Calculated properties

OsAl [Pm3̄m], Mo(Al)
functional: RPBE on r²SCAN geometries
remark: not checked against measurements
solution energy (against bulk Mo and bulk Al): 0.45 eV